We ran DFT (r2SCAN) on the (30-32) surface of Sm6Os5Be7 (space group P63/mcm) and found that its surface energy is 1.34 J/m2.